Calculated properties

Within PET-OMat-S (machine-learned potential), the (010) Li2NiO3 surface (C2/m) (12.6 Å slab) is found to have a surface formation energy of 2.0 J m-2. Within MACE-MPA-0 (machine-learned potential), the (110) surface of Pt4PdZn5 (P4/mmm) (4.0 Å film) is found to have a surface formation energy of 1.4 J m-2. the (11-20) AuCu5Sn6 surface (R-3) (7.2 Å slab) was studied in r²SCAN, where its surface formation energy equals 0.9 J m-2. the (101) GaRu2Sc3 surface (P4/mmm) (12.2 Å slab) was studied in N12 (remark: doubtful: it includes the strain energy of another functional's geometry), where its surface formation energy equals 2.1 J m-2. the (10-10) CoCu2Ni2 surface (P-3m1) (8.6 Å slab) was studied in EAM (force field), where its surface formation energy equals 2.0 J m-2. The (010) surface of GeSi3C3Sn (Amm2) (6.9 Å film) was studied in HISS (remark: doubtful: it includes the strain energy of another functional's geometry), where its surface formation energy equals 1.9 J m-2. The (010) surface of Y6N5F (C2/m) (10.3 Å film) was studied in HSE06 (remark: doubtful: it includes the strain energy of another functional's geometry), where its surface formation energy equals 2.5 J m-2. the (001) S2Zr5 surface (C2/c) (12.7 Å slab) was studied in r²SCAN, where its surface formation energy equals 1.7 J m-2. Within MACE-MPA-0 (machine-learned potential), the (10-10) hexagonal triuranium octoxide surface (5.9 Å slab) is found to have a surface formation energy of 0.7 J m-2. the (100) Au2Pd5Sb surface (I4/mmm) (6.1 Å slab) was studied in HSE06 (remark: doubtful: it includes the strain energy of another functional's geometry), where its surface formation energy equals 1.2 J m-2. the (001) GeKTe3 surface (P-1) (13.0 Å slab) was studied in PBEsol, where its surface formation energy equals 0.2 J m-2. Within SG4, the (11-20) La2Mg3Zn3 surface (R3m) (12.5 Å slab) (remark: doubtful: it includes the strain energy of another functional's geometry) is found to have a surface formation energy of 1.0 J m-2.